## HfZrTi2O8 [P2]
DFT-PBE results
mean atomic volume: 13.0 Å3/atom